DFT results

We ran r2SCAN on anatase-type zirconium(IV) oxide and found that its density is 4.741 g/cm³, its mean nearest-neighbor separation is 2.074 Å, its unit cell dimension a is 4.015 Å, its c-axis lattice parameter is 10.71 Å and its shortest interatomic distance involving Zr is 2.074 Å. As measured, ZrO2 (phase not stated) has a density of 6.1 g/cm³ (structural zirconia ceramic).